## InAl7N8 [Cm], W on Al's site, an ordered alloy, on the 4b site with 4 N neighbours at a mean 1.90 Å, with chemical potentials relative to the elements of -1.09 eV for W and -3.06 eV for Al
r2SCAN with HSE06 band edges results
remark: an unsure finite-size correction; not checked against measurements
charge-state +3 formation energy (E_F at the VB maximum): -3.57 eV

## Pb2ZrTiO6 [R3m], interstitial Ta, in the growth that favours it most, with chemical potentials relative to the elements of -5.25 eV for Ta
r2SCAN with HSE06 band edges results
remark: a lower state may be missing; the guest may have taken a host atom's site; not checked against measurements
charge-state +4 formation energy (E_F at the VB maximum): -4.63 eV
charge-state +3 formation energy (E_F at the VB maximum): -1.64 eV